First-principles data

According to r2SCAN+rVV10, AgO2Sc [P63/mmc] has a bulk modulus of 141 GPa.
At the HSE06, as a correction to r2SCAN+rVV10 level, a Cs2GeO2Se(101) slab [P-1] (remark: about 1.7 eV less on a face of like energy) shows an ionization energy I from DFT-HSE06 of 5.30 eV and an EA (HSE06) of 1.51 eV.
According to HSE06, RbTmW2O8 [C2/c] (remark: 4f levels left out) has a theoretical E_g (direct) of 5.16 eV.
At the r2SCAN level, a Zn3Zr4(20-21) slab [P6/mmm] shows a γ_surf of 1.73 J m⁻².
At the r2SCAN+rVV10 level, CrB-type vanadium monoboride shows a net magnetization of 0.00 μB per atom.
At the r2SCAN+rVV10 level, As8Cd7HfSb8Sn8 [P1] shows a bulk modulus of 49 GPa.
According to r2SCAN, a Cu3Au-type Ir3Sc(110) slab has a γ_surf of 2.48 J m⁻².
At the r2SCAN+rVV10 level, Rb2TiTe2Se [P-1] shows a bulk modulus of 14 GPa.
According to r2SCAN, a CdGeIn2N4(110) slab [I-42m] has a γ_surf of 1.59 J m⁻².
According to r2SCAN, a CoNi3Si4(012) slab [P21/m] (no spin) has an electron work function of 4.64 eV.
According to PBEsol, CdO4Rh2 [Fd-3m] has a theoretical energy band gap of 0.75 eV.
According to r2SCAN, the (011) surface of Li4Pr3Sn4 [Immm] (remark: on (011), N next to Li and Pr, H to Pr and Sn) has a final-state energy for NH3 dissociation onto adjacent sites (r2SCAN) of -0.82 eV.